Task: estimate the r2SCAN result for Os diffusion via vacancies in molybdenum monocarbide (space group P6̄m2) (substitutional on the Mo site, paired with V_Mo).
Answer: Bader charge of Os (at the transition state) 0.69 e, magnetic moment of Os (at the transition state) 0 μB, relaxation volume (at the transition state) -0.9 Å³ and shortest Os-C distance (at the transition state) 2.12 Å

Task: estimate the harmonic transition-state theory on r2SCAN+rVV10//rev-vdW-DF2 result for NH₃* + F* -> NH₂* + HF* on Al/Cu-terminated η2 CuAl (001) (lattice parameters b < c < a) (remark: the same calculation in rev-vdW-DF2 missed its lab check on barriers; a lower minimum lies just before the saddle).
Answer: log10 of the forward rate constant in s⁻¹ (200 °C, per site at unit coverages) -7.2, log10 of the forward rate constant in s⁻¹ (300 °C, per site at unit coverages) -3.8 and log10 of the forward rate constant in s⁻¹ (400 °C, per site at unit coverages) -1.4

Task: estimate the DD-RSH-CAM result for F on Ge's site in GeSi3 (space group P-4m2) (an ordered alloy) (remark: a charge may not be stable; this method missed its lab check).
Answer: transition level below conduction band (0/-1) 0.11 eV

Q: What does PBE0-D3(BJ)/SMD//B3LYP-D4 give for cleavage of the Si-Si linkage in the Si cluster model SiF₃-SiF₃ by aqueous F⁻ (3 additional explicit H₂O, etchant at 1 mol L⁻¹, associative reaction path) (remark: this method missed its lab check; no saddle was found, so a constrained structure stands in for it)?
A: The Gibbs energy of the first transition state relative to the separated reactants (Si-O forms and H transfer, 25 °C) is 23.5 kJ/mol.